VAg₃O₄ (No. 15) | HSE | calculated smallest valence-to-conduction band separation at the same k-point: 2.45 eV
Ba₃GeWO₈ (No. 160) | r²SCAN | ΔHf: -2.8 eV/atom
Be(HCO3)(OH) (P21) | HSE | ΔHf: -1.6 eV/atom
elpasolite FeNaK₂F₆ | r²SCAN | density: 3.16 g/cm3 | energy above the lowest-energy combination of other phases: -35 meV per atom | E_coh per atom: 4.23 eV/atom